Pt2STe (space group P21/m) | PBEsol | unit cell dimension a 6.556 angstrom | length of lattice vector b 3.754 angstrom | unit-cell parameter c 6.784 angstrom | volumetric mass density 11.25 g/cm³ | average nearest-neighbor distance 2.380 angstrom | conventional-cell β 103.5 deg
tetragonal GeSiW (space group I4mm), (110) surface, 11.6 Å film | SCAN | electronic DOS in a window of about ±0.2 eV centered on the Fermi energy 0.578 states/eV per atom
trigonal GaIn2Sb3 (space group P3m1), neutral antisite indium on the antimony sublattice (In(Sb)) (next to 4 In), 24-atom cell, from the pure elements | PBE+D3 (remark: doubtful: it includes the strain energy of another functional's geometry) | defect formation enthalpy ΔHf 1.17 eV
Ti4NbRu5 (space group P4/m), (101) surface, 8.4 Å film | PBEsol | electronic DOS in a window of about ±0.2 eV centered on the Fermi energy 0.780 states/eV per atom
L10 FePt (space group P4/mmm), (110) surface, 11.4 Å film | PBEsol | average nearest-neighbor distance 2.619 angstrom | geometric slab thickness excluding atomic radii 9.430 angstrom | min. internuclear distance 2.597 angstrom
Ge2BiSbTe5 (space group Cm), (010) surface, 6.2 Å film | HSE06 (remark: doubtful: differences from other cells or methods may come from unequal k-meshes, smearings or other settings) | theoretical band gap 1.11 eV
cubic PtSiTi (space group F-43m), (110) surface, 8.3 Å film | rev-vdW-DF2 | ionization potential (IP) 4.34 eV
YIn2GaN4 (space group Cm), (010) surface, 8.9 Å film | RPBE | ionization potential (IP) 4.21 eV